With HSE06, we obtain for the H_i–Ca_Ga pair in gallium nitride (GaN) (charge +1, spin 1/2, about C1 symmetry, nucleus: Ga with 4 N at 1.93 to 1.95 Å, 4.69 Å from the atom with the most spin) an integrated spin magnetization in the atom's Voronoi volume of 0.003 electrons, a s-projected spin magnetization within the atom's PAW sphere of -0.001 electrons, a p contribution to the site's PAW-sphere spin magnetisation of 0.004 electrons and a d-projected spin magnetization within the atom's PAW sphere of 0.002 electrons.